Crystal; Space group; Method; Remark; Maximum zone-center phonon frequency (no LO-TO splitting) [1/cm]
KPt2Se3; R-3m; DFT-r2SCAN; without LO-TO splitting; 225
HfGe3S2Se6; Pm; r2SCAN+D3(BJ); without LO-TO splitting; 335